Cs₂SrZn₂S₄ (110) surface [C2/m, monoclinic], 11.8 Å film by DFT-PBEsol => CBM depth below vacuum 2.48 eV